* [Ge(C4H5O5)(OH)3] in aqueous solution, tetrahedral, singlet, ligand bound by 1 alcohol O, protonated at carboxyl O ×2; ligand, in any protonation state: L-malate: B3LYP-D4/C-PCM with no outer waters bond length from Ge to the ligand's alcohol O 1.792 Å, shortest bond length from Ge to hydroxide 1.774 Å, longest bond length from Ge to hydroxide 1.782 Å